1. In4Te2SeS [R3m, rhombohedral]: DFT-LDA volume per atom 30.2 Å3/atom
2. sodium thioarsenate [I-43m, cubic]: r2SCAN meta-GGA volume per atom 21.9 Å3/atom
3. CuPt12Re3 [P4/mmm, tetragonal]: SevenNet-0 (machine-learned potential) volume per atom 15.2 Å3/atom
4. Re2WS6 [P-6m2, hexagonal]: rev-vdW-DF2 volume per atom 18.0 Å3/atom